| crystal | symmetry | system | method | E − E(C2/m) [meV atom⁻¹] |
|---|---|---|---|---|
| Al2O3 | R-3 | - | SevenNet-0 (machine-learned potential) | 52.18 |
| PdNi | Pm-3m | - | MEAM (force field) | 270.8 |
| Ta2O5 | C2/m | initialized in the C2 phase | GGA-PBEsol | 0.00 |
| ordered Hf0.5Zr0.5O2 | P21/c | - | MACE-MPA-0+D3(BJ) (machine-learned potential) | -6.73 |
| L12 TiAl3 | Pm-3m | - | PET-OMat-S (machine-learned potential) | -217.6 |
| TiNbN2 | P4/mmm | - | PET-OMAD-S (machine-learned potential) | 15.26 |